{"formula": "Cu on Si's site near the interface of pseudomorphic Si0.75Ge0.25 on Si(001)", "case": "d = 2.0 Å from interface 1 into Si0.75Ge0.25, NN: 4 Si", "xc": "HSE06", "remark": "one site in one model", "E(0/-1) − EV, with EV of Si0.75Ge0.25 [eV]": 0.22, "(0/-1) charge transition level below the CBM of Si0.75Ge0.25 [eV]": 0.69, "(0/-1) charge transition level above the Si VBM [eV]": 0.48, "CTL (0/-1) depth below the Si CBM [eV]": 0.65, "E(-1/-2) − EV, with EV of Si0.75Ge0.25 [eV]": 0.72, "(-1/-2) charge transition level below the CBM of Si0.75Ge0.25 [eV]": 0.19}